We ran DFT (PBEsol) on Pt4ZnGa3Ge4 (space group P-43m) (remark: without LO-TO splitting) and found that its highest optical phonon frequency at Γ is 201 cm-1.